Calculated properties

formula; space group; functional; mean electron effective mass [m_e]
Al3InN4; Cm; PBE+D3(BJ); 0.24